First-principles data

formula & case & theory & average Mo–N(amino) bond distance [Å] & Mo–oxo bond length (avg.) [Å] & ⟨r(Mo–OOH)⟩ [Å] & number of solute–outer water hydrogen bonds with the solute as donor & H-bond count with outer waters (solute as acceptor) \\
\hline
[MoO3(C2H4NO2)(OH)]²⁻(aq) & trigonal bipyramidal, singlet, ligand bound by 1 amine N; ligand, in any protonation state: glycinate & B3LYP-D4/C-PCM with 12 explicit outer waters & 2.573 & 1.750 & 1.928 & 0.00 & 10 \\